Simulation summary

dissociation of adsorbed AlBrI₃ into AlI₃* and Br* on Al-terminated ZrAl₃(110) (D0₂₃ structure) by harmonic transition-state theory on RPBE//rev-vdW-DF2 (remark: only an estimate, as no saddle converged; further bonds break past the saddle) → log10(kf/s⁻¹) at 200 °C 5.4, log10(kf/s⁻¹) at 300 °C 6.7, log10(kf/s⁻¹) at 400 °C 7.5, log10 of the reverse rate coefficient in s⁻¹ per surface site at 300 °C, for unit coverages of the reacting species -2.5
β-trisilicon tetranitride (P6₃/m), Mg_Si–Si_N complex, on the N site with 3 Si neighbours at a mean 1.74 Å, net spin 0 μB at charge -1 and 1 μB at charge -2, in a metastable form at charge -1 by DD-r²SCAN (remark: such values missed their lab check) → E(q = -1, Req of q = -2) − E(q = -1, Req of q = -1) 1.11 eV, Huang–Rhys factor on the q = -1 potential energy surface, starting from the q = -2 structure 27, effective mode energy in charge state -1, one-dimensional -1/-2 configuration coordinate 36 meV, E(q = -2, Req of q = -1) − E(q = -2, Req of q = -2) 1.63 eV, Huang–Rhys factor on the q = -2 potential energy surface, starting from the q = -1 structure 43, effective mode energy in charge state -2, one-dimensional -1/-2 configuration coordinate 34 meV
diffusion of C along the fcc Ir Σ5 (310)[001] symmetric tilt GB by r2SCAN meta-GGA (remark: this method missed its lab check) → Em(C_i) along [001] 0.75 eV, Em(C_i) along [1-30] 1.03 eV
first intermediate of In–N bond scission in In(OH)₂(H₂O)-NH₂ (InN cluster model) by H₃PO₄ in water, 3 further explicit waters, etchant at 1 mol/L, a path on which the metal first binds the new group; at this point: with the bond whole and a new group other than water on the metal by B3LYP-D4/C-PCM → In-N bond distance (bond to the leaving group) 2.259 angstrom
the reaction RuCl2(CO)3* → RuCl(CO)3* + Cl* on Al-terminated RuAl(100) precovered with 14.9 Al per nm², 1.07 nm² cell by harmonic transition-state theory on optB88-vdW//rev-vdW-DF2 (remark: the same calculation in rev-vdW-DF2 missed its lab check on clean surfaces' barriers; it may split as it lands; the layer is metastable; a lower path, on which other bonds change too, may exist; may be too fast, as any rise to the separated fragments isn't counted) → log10(kf/s⁻¹) at 200 °C 5.4, log10(kf/s⁻¹) at 300 °C 6.7, log10(kf/s⁻¹) at 400 °C 7.6
Si₀.₇₅Ge₀.₂₅(001)-(2×1):H, with the reaction site excluded from the H coverage, reaction Ge2H6(g) → GeH3* + GeH3* (dissociative adsorption) at the two atoms of one dimer (bare Si and bare Si), 2.41 nm² cell by r²SCAN+rVV10 (remark: one random arrangement of the alloy) → ZPE contribution to the adsorption energy of the precursor state before reaction 0.01 eV
strained H:Si(001)-2×1 (ε∥ = −3.0%), neutral Ga atom on Si's site, 2.22 nm² cell by r²SCAN+rVV10 → Hirshfeld charge of the Ga atom (in the sixth atomic layer) -0.01 e, Hirshfeld charge of the Ga atom (in the ninth atomic layer) -0.01 e, Hirshfeld charge of the Ga atom (in the top atomic layer, without that site's H) 0.14 e
hydroxylated hexagonal La₂O₃(0001) (10.0 OH/nm²), C atom (in C6H6N; bonded to N and 2 C) of the adsorbed product of the step OH* + aniline → NHPh* + H2O, coverage 0.83 per nm² by r²SCAN ΔSCF on r²SCAN+rVV10 geometries (remark: its lab check passed, but had no case like this; one of several forms of this termination; the surface is metastable, as it has a lower form; the product may have lower forms; a little less sure, as it converged slowly) → EB(C 1s) (adsorbate-free surface E_vac = 0, calibrated to one experimental line) 289.31 eV
transition state of the gas-phase oxidative addition Ru(PhEt) + PH3 → RuH(PhEt)(PH2), singlet path; PhEt: ethylbenzene by ωB97X-D3(BJ) → bond-breaking P···H distance 1.46 angstrom, P–H Mayer BO (bond being broken) 0.83, length of the developing ruthenium–phosphorus bond 2.14 angstrom, Mayer bond index for the forming Ru-P bond 1.16, length of the developing ruthenium–hydrogen bond 2.22 angstrom, Mayer bond index for the forming Ru-H bond 0.14
the aqueous cleavage of the Si-N bond of Si(NH2)2(OH)-NH2 (a cluster model of silicon nitride) by OH⁻ with N(CH3)4⁺, 3 further explicit waters, etchant at 1 mol/L, its parts already together, associative path by ωB97M-V/C-PCM//B3LYP-D4 (remark: this method missed its lab check; the change with temperature is unreliable; ωB97M-V's Si-N barriers are far below those from measured etch rates) → log10 of the reaction rate per bond in 1/s from the Eyring equation at 80 °C with the preassociated etchant complex at 1 M 2.4
a-Al₂O₃ between two TaN(001) contacts, Ta atom (bonded to 6 N at 2.15 to 2.29 Å; 2.0 Å into the electrode from the electrode's outer plane) in a stack by LAK ΔSCF on r²SCAN geometries (remark: atoms' shifts narrowly missed their lab check; one small model of the interface; the stack has a lower, rebuilt form) → shift in Ta 4f core-electron binding energy (CEBE) on going from TaF₅ gas (vacuum-level zero) to the solid (Fermi-level zero) -12.05 eV, Ta 4f core-level shift (CLS) with respect to the mean line inside the electrode -0.37 eV
wurtzite ZnO (P63mc), Cu on Zn's site, charge +1, 2 unpaired electrons by GGA-PBEsol (remark: its small supercell probably lowers the symmetry; from a small supercell, whose images affect the defect strongly) → radial distance R of the 2 nearest O atoms from Cu 1.94 angstrom, Cu–O distance (3rd nearest O atom) 1.94 angstrom, separation between copper and its 4th closest neighboring oxygen atom 1.96 angstrom